compound	symmetry	theory	volume [A^3/atom]
CdZn3S3Se	R3m	WC	21.2
PdCo$_3$	Pmmm	MEAM (force field)	12.2